Simulation summary

Within r²SCAN+rVV10, a surface Al atom (bonded to 5 O; 0.7 Å below the adsorbate-free surface's top heavy atom) beside reacted SiF2 (split into Si (on O) and 2 × F (on Al)) on bare alpha-Al2O3 (0001) (θ = 0.73 nm⁻²) (remark: other products may be lower) is found to have a shortest Al–O bond of 1.71 Å and a distance from Al to its farthest bonded O neighbor of 2.12 Å.